Simulation summary

HSE06 at r²SCAN's lattice gives a B_As center in GaAs (-2 charge state, T_d symmetry) an average B–Ga bond length (4 bonds of the defect B, 64-site supercell, single k-point) of 2.087 Å.